Simulation summary

Formula; Space group; Method; Remark; Formation energy [eV per atom]
CdNiF4; #65; hybrid DFT (HSE06); -; -2.38
TaTi2Cr3P3; Amm2; DFT (r2SCAN); -; -0.87
SrCaCo4Ga4; #22; DFT (LDA); doubtful: it includes the strain energy of another functional's geometry; -0.26
La2AuZnSi2; #187; hybrid DFT (HSE06); doubtful: it includes the strain energy of another functional's geometry; -0.80
Y2Ir6Al3B; #187; DFT (r2SCAN); -; -0.81
Nb5Ir4Pd; #123; DFT (r2SCAN); -; -0.54
NaLiMnBr4; I-4; hybrid DFT (HSE06); -; -1.55
Nb2Pd2Pt; #63; SevenNet-0 (machine-learned potential); -; -0.34
TaTiSi3C5; Cm; r2SCAN+rVV10; doubtful: it includes the strain energy of another functional's geometry; -0.15
HfGeSi2O8; #35; DFT-PBEsol; -; -2.58
Pd5Zn; P-62m; MS-B86bl; doubtful: it includes the strain energy of another functional's geometry; -0.19
Ba3La4O9; #146; AM05; doubtful: it includes the strain energy of another functional's geometry; -3.13
ZrTi3Fe2As3; #38; PET-OMat-S (machine-learned potential); -; -0.73
PbCd2ZnSe4; Cm; DFT (r2SCAN); -; -0.66
TaMn5Al4; P4/mmm; MACE-MPA-0 (machine-learned potential); -; -0.27
WCo2Al; P4/mmm; SOGGA; doubtful: it includes the strain energy of another functional's geometry; -0.32
HfRe2S3Se2Te; #8; vdW-DF2; doubtful: it includes the strain energy of another functional's geometry; -0.54
Pd2Sn; #189; r2SCAN-L; doubtful: it includes the strain energy of another functional's geometry; -0.48
CsRbPtC2; #156; DFT (LDA); doubtful: it includes the strain energy of another functional's geometry; -0.01
MnGa12; Im-3; DFT (r2SCAN); -; 0.03
Sc3RhGa3Si2; #189; PET-OMat-S (machine-learned potential); -; -0.76
Pd4AuZn5; #123; optB88-vdW; doubtful: it includes the strain energy of another functional's geometry; -0.46
VMoP2; #164; DFT (r2SCAN); -; -0.79
LaIrZn; #189; LAK; doubtful: it includes the strain energy of another functional's geometry; -0.69